Calculated properties

[DFT-r2SCAN] tetragonal MgInSe₂ in P4/mmm: ΔEf = -0.95 eV atom⁻¹
[r2SCAN+rVV10] orthorhombic Cd₄In₂SiAs₆ in P2₁2₁2₁, non-spin-polarized: ΔEf = -0.13 eV atom⁻¹
[DFT-r2SCAN] rhombohedral Y₅Ni₂Rh₃ in R3̄m: ΔEf = -0.64 eV atom⁻¹
[vdW-DF-cx] Zr2Te3 in P63/mmc: ΔEf = -0.87 eV atom⁻¹
[r2SCAN+rVV10] cubic SrPb₃Se₄ in Pm3̄m: ΔEf = -1.10 eV atom⁻¹
[DFT-HSE06] Ba2TaO4 in I4/mmm: ΔEf = -2.84 eV atom⁻¹
[DFT-r2SCAN] tetragonal AgZn₂InSe₄ in I4̄: ΔEf = -0.68 eV atom⁻¹
[DFT-r2SCAN] tetragonal Mn₂FeN₃ in I4/mmm: ΔEf = -0.36 eV atom⁻¹
[r2SCAN+rVV10] Tl6Ti2O6S in C2/m: ΔEf = -1.73 eV atom⁻¹
[DFT-r2SCAN] orthorhombic IrAlSi in Cmce: ΔEf = -0.80 eV atom⁻¹
[DFT-r2SCAN] tetragonal ordered Ge₀.₂₅Si₀.₇₅C in P4̄m2: ΔEf = -0.12 eV atom⁻¹
[DFT-r2SCAN] rhombohedral KBO₂ (potassium metaborate) in R3̄c: ΔEf = -2.47 eV atom⁻¹ [measured: formation enthalpy = -981.6 kJ/mol (298.15 K)]
[SCAN] cubic Pb₂Rh₂O₇ in Fd3̄m: ΔEf = -1.10 eV atom⁻¹
[DFT-HSE06] tetragonal ordered BeSe₀.₅S₀.₅ in I4̄2d: ΔEf = -1.06 eV atom⁻¹
[DFT-r2SCAN] NaMn2Ge2 in I4/mmm: ΔEf = -0.18 eV atom⁻¹
[r2SCAN+rVV10] AgBi4Rh7SnSe11 in R3: ΔEf = -0.48 eV atom⁻¹
[r2SCAN+rVV10] NaTlBi2 in P-3m1: ΔEf = -0.09 eV atom⁻¹
[DFT-r2SCAN] hexagonal TiAl₃B₈ in P6/mmm: ΔEf = -0.29 eV atom⁻¹
[DFT-r2SCAN] Ca9In3O2 in P-3m1: ΔEf = -1.22 eV atom⁻¹
[DFT-r2SCAN] SrRu2O6 in P-31m: ΔEf = -1.67 eV atom⁻¹
[DFT-r2SCAN] orthorhombic TaVN₃ in Pnma: ΔEf = -1.06 eV atom⁻¹
[r2SCAN+U] rhombohedral MnTi₂GeO₆ in R3: ΔEf = -2.56 eV atom⁻¹
[r2SCAN+rVV10] LiY4Mg3 in Pmmm: ΔEf = -0.05 eV atom⁻¹
[DFT-r2SCAN] orthorhombic Tl₄AgGaTe₄ in I222: ΔEf = -0.34 eV atom⁻¹
[r2SCAN+rVV10] CsHgGaTe3 in C2/c: ΔEf = -0.64 eV atom⁻¹
[DFT-r2SCAN] monoclinic Zn₄In₅RhV₂O₁₈ in C2/m: ΔEf = -1.88 eV atom⁻¹
[DFT-r2SCAN] hexagonal ordered ReGe₀.₅Si₀.₅ in P6̄m2: ΔEf = 0.02 eV atom⁻¹
[r2SCAN+rVV10] monoclinic TlBa₂PbO₆ in C2/m: ΔEf = -1.77 eV atom⁻¹
[r2SCAN+rVV10] rhombohedral Mo₈BS₁₆Br₃ in R32: ΔEf = -0.92 eV atom⁻¹
[r2SCAN+rVV10] monoclinic ordered Zr₀.₅Ti₀.₅O₂ in P2/c: ΔEf = -3.60 eV atom⁻¹ [measured: ZrTiO4 (Pbcn): formation enthalpy = -2024.1 kJ/mol, or -3.4964 eV/atom (298 K)]
[DFT-r2SCAN] CaAgVO4 in Pnma: ΔEf = -2.41 eV atom⁻¹
[DFT-r2SCAN] triclinic ZnGeO₃ (zinc metagermanate) in P1: ΔEf = -1.60 eV atom⁻¹